amorphous InGaZnO4, O atom (bonded to 1 In, 1 Ga and 2 Zn; to 1 In, 1 Ga and 1 Zn without the defect; 3.44 Å from the defect) at an O vacancy (charge 0; the missing O was bonded to 3 In and 1 Zn; nearest metals Zn at 1.6 Å, In at 2.0 Å, In at 2.3 Å, In at 2.5 Å and Zn at 3.0 Å) / DFT (r2SCAN) (remark: not checked against measurements; a learned potential made the glass; with the core hole its sign may differ) / initial-state O 1s core-level shift (CLS) from the mean O binding energy in the defect-free film: -0.11 eV / initial-state O 1s core-level binding energy shift relative to the same atom in the defect-free structure: -0.07 eV